Calculated properties

Calculations on the high-k/metal gate stack of TiN, 1.8 nm HfO$_2$ and 0.7 nm interfacial SiO$_2$ with 1 Al at the cap plane, 3 atom(s) missing from the O plane and 4 missing from the contact plane with VASP (PBE) yield a threshold voltage of 0.129 V, a log₁₀(J$_{gate}$) of -3.14 A/cm² and an effective work function (EWF) of 4.33 eV. With r2SCAN+rVV10, we obtain for tetragonal Sn$_2$TeO$_7$ (space group No. 122) an E$_{form}$ of -1.53 eV per atom. Calculations on tetragonal K2PtCl4 (potassium tetrachloroplatinate(II)) (space group P4/mmm) with HSE06 yield a calculated bandgap of 3.29 eV. With VASP (PBEsol), we obtain for GeO$_2$ incorporating 35% SnO$_2$ and 10^15 gallium atoms per cm³, grown at 800 °C with anion share 1 under a hydrogen pressure of 10^−1 bar and subsequently heat-treated at 750 °C (remark: hydrogen from H2 or its compound with the anion, whichever gives it the lower chemical potential) a Fermi level position at 300 K of 0.276 eV, an acceptor ionization energy of 0.124 eV, a log10 concentration at the solubility limit (at./cm³) of 20.08 and a chemical potential excess over saturation of -1.49 eV. Calculations on the (10$\bar{1}$0) surface plane of trigonal PbMg$_2$I$_6$ (space group No. 162) with r2SCAN+rVV10 yield a surface energy σ of 0.23 J m-2. Calculations on orthorhombic LuNbO$_4$ (space group No. 35) with r2SCAN+rVV10 yield an atomic volume of 12.9 Å3/atom. With RPBE against the same structure, we obtain for rhombohedral ZnIn$_2$S$_4$ (compare: structure) a DFT-RPBE total energy minus that of the lower structure reported for this attempt of 18 meV/atom. With rev-vdW-DF2, we obtain for rhombohedral ordered BSe$_{0.5}$S$_{0.5}$ (space group No. 160) an energy barrier for interlayer sliding of 1.21 meV/Å^2 and an interlayer slip barrier (harder-to-shear interface if there are two) of 1.21 meV/Å^2. Calculations on CrIBr2 (space group C2/m) with r2SCAN+rVV10 yield a calculated bandgap of 1.58 eV. Calculations on the (001) surface of Mo4CdB4 (space group P-4m2) with r2SCAN+rVV10 yield a surface energy σ of 0.89 J m-2. With r²SCAN, we obtain for tetragonal Ti$_2$Nb$_2$CuZn (space group No. 99) an E$_{form}$ of -0.09 eV per atom. Calculations on the HCC–Si–O–Si–H dimer structure strained by −1% with PBE yield a ΔE(strain + steric) of 0.29 eV per dimer.